Relaxed structures from a DFT study of C on B's site next to C on B's site in BN (F-43m)

They can include metastable forms, forms that only their symmetry keeps from distorting, and reference structures, such as a clean host or a free molecule. Many lattices were held, and may come from another functional. Learned potentials proposed many of the starting structures, and made any amorphous part.

A supercell with the defect (106 B, 2 C and 108 N atoms, charge +1, net moment 1 μB), relaxed in HSE06:
216
Lattice="0 10.8294 0 -10.8294 0 0 0 0 10.8294" pbc="T T T"
B -3.608 0 0
B 0 0 0.002
B -9.021 1.801 0.005
B -5.415 1.806 0
B -1.807 1.8 0.001
B -10.822 3.593 0.016
B -7.221 3.611 0.004
B -3.614 3.608 0.001
B -9.066 5.387 0.001
B -5.415 5.414 0.002
B -1.821 5.422 0.016
B -3.614 7.223 0.005
B -0.028 7.178 0.001
B -1.804 9.023 0.004
N -9.927 0.9 0.902
N -6.318 0.902 0.9
N -2.707 0.901 0.902
N -8.123 2.706 0.904
N -4.514 2.708 0.902
N -0.907 2.706 0.9
N -9.935 4.485 0.926
N -6.321 4.514 0.9
N -2.709 4.508 0.9
N -8.145 6.315 0.879
N -4.515 6.317 0.902
N -0.93 6.309 0.926
N -9.929 8.1 0.879
N -6.328 8.121 0.886
N -2.708 8.121 0.904
N -8.124 9.916 0.886
N -4.512 9.926 0.9
N -0.901 9.923 0.9
B -5.414 0 1.802
B -7.219 1.805 1.805
B -3.611 1.803 1.806
B 0 1.801 1.809
B -9.028 3.599 1.816
B -5.418 3.61 1.806
B -1.808 3.606 1.81
B -7.229 5.414 1.797
B -3.614 5.415 1.809
B -0.01 5.405 1.817
B -9.03 7.215 1.795
B -5.419 7.219 1.8
B -1.816 7.216 1.816
B -7.222 9.022 1.797
B -3.61 9.025 1.805
B -0.001 9.015 1.797
B -9.025 10.825 1.8
B -1.805 10.827 1.806
N -8.122 0.902 2.704
N -4.512 0.903 2.706
N -0.902 0.9 2.708
N -9.929 2.701 2.715
N -6.319 2.709 2.707
N -2.709 2.706 2.709
N -8.125 4.513 2.707
N -4.515 4.512 2.708
N -0.908 4.507 2.716
N -9.93 6.314 2.706
N -6.323 6.318 2.7
N -2.714 6.316 2.715
N -8.124 8.12 2.699
N -4.513 8.122 2.704
N -0.902 8.119 2.707
N -9.926 9.921 2.7
N -6.318 9.927 2.7
N -2.705 9.925 2.707
B -7.217 0.003 3.604
B -3.608 0 3.608
B -9.025 1.805 3.612
B -5.415 1.807 3.608
B -1.806 1.802 3.611
B -7.221 3.614 3.61
B -3.613 3.609 3.611
B -0.002 3.606 3.615
B -9.026 5.416 3.608
B -5.417 5.417 3.608
B -1.809 5.412 3.615
B -7.219 7.223 3.603
B -3.61 7.219 3.612
B 0.001 7.219 3.608
B -9.022 9.025 3.603
B -5.411 9.027 3.604
B -1.801 9.023 3.61
B -10.828 10.827 3.608
N -9.926 0.906 4.513
N -6.316 0.907 4.51
N -2.705 0.901 4.513
N -8.124 2.716 4.517
N -4.514 2.71 4.513
N -0.903 2.706 4.517
N -9.928 4.515 4.517
N -6.322 4.517 4.515
N -2.708 4.512 4.517
N -8.122 6.32 4.511
N -4.509 6.318 4.513
N -0.9 6.316 4.517
N -9.924 8.122 4.511
N -6.312 8.126 4.504
N -2.699 8.12 4.517
N -8.119 9.932 4.504
N -4.507 9.928 4.51
N -0.898 9.923 4.515
B -9.019 0.01 5.406
B -5.409 0.006 5.409
B -7.219 1.813 5.413
B -3.61 1.805 5.413
B -0.002 1.807 5.417
B -9.028 3.619 5.421
B -5.417 3.614 5.415
B -1.81 3.605 5.414
B -7.22 5.424 5.415
B -3.608 5.413 5.417
B -0.001 5.414 5.412
B -9.015 7.229 5.403
B -5.405 7.225 5.406
B -1.796 7.216 5.421
B -10.82 9.024 5.415
B -7.208 9.036 5.399
B -3.602 9.026 5.413
B -1.801 10.827 5.415
N -8.12 0.913 6.314
N -4.509 0.906 6.316
N -0.899 0.902 6.319
N -9.929 2.722 6.33
N -6.321 2.717 6.32
N -2.708 2.707 6.318
N -8.133 4.532 6.341
N -4.513 4.515 6.319
N -0.902 4.512 6.322
N -9.922 6.322 6.323
N -6.308 6.325 6.309
N -2.693 6.315 6.33
N -8.108 8.136 6.3
N -4.501 8.124 6.314
N -0.883 8.111 6.341
N -9.919 9.937 6.309
N -6.309 9.935 6.31
N -2.697 9.924 6.32
B -10.823 0.002 7.218
B -7.209 0.017 7.21
B -3.603 0.001 7.217
B -9.024 1.812 7.221
B -5.413 1.812 7.218
B -1.807 1.8 7.216
B -7.223 3.62 7.225
B -3.615 3.608 7.216
B -0.019 3.609 7.223
B -9.035 5.447 7.23
B -5.412 5.421 7.218
B -1.806 5.395 7.223
B -10.797 7.209 7.23
B -7.183 7.248 7.186
B -3.603 7.22 7.221
B -5.398 9.035 7.21
B -1.795 9.021 7.225
B -8.997 9.061 7.186
N -9.925 0.906 8.122
N -6.314 0.913 8.119
N -2.702 0.901 8.122
N -8.132 2.721 8.125
N -4.514 2.713 8.122
N -0.905 2.705 8.122
N -6.328 4.529 8.124
N -2.709 4.51 8.123
N -4.509 6.319 8.122
N -8.111 6.383 8.114
N -9.861 8.133 8.114
N -6.298 8.136 8.11
N -2.694 8.112 8.125
N -8.109 9.947 8.11
N -4.502 9.931 8.119
N -0.886 9.916 8.124
N -9.963 4.551 8.172
N -0.864 6.281 8.172
C -8.836 7.408 8.843
B -9.018 0.009 9.02
B -5.405 0.01 9.02
B -7.219 1.811 9.026
B -3.61 1.805 9.023
B 0 1.801 9.026
B -9.023 3.61 9.047
B -5.418 3.615 9.026
B -1.82 3.594 9.012
B -7.221 5.425 9.04
B -3.614 5.415 9.026
B -5.406 7.226 9.02
B -1.805 7.221 9.047
B -10.819 9.023 9.04
B -3.603 9.025 9.026
B -7.184 9.06 9
B -1.8 10.826 9.026
C -0.014 5.401 9.076
N -8.121 0.905 9.925
N -4.508 0.906 9.925
N -0.9 0.901 9.927
N -9.928 2.706 9.931
N -6.319 2.712 9.926
N -2.707 2.708 9.927
N -8.131 4.518 9.927
N -4.514 4.514 9.927
N -0.906 4.509 9.901
N -6.318 6.32 9.923
N -2.709 6.316 9.931
N -8.11 8.134 9.864
N -4.51 8.123 9.925
N -0.897 8.113 9.927
N -9.924 9.926 9.923
N -6.306 9.938 9.92
N -2.702 9.925 9.926
N -10.074 6.17 9.986
B -7.217 0.002 10.825
B -7.226 7.206 10.817
B -9.038 9.019 10.817
B -5.412 9.027 10.825
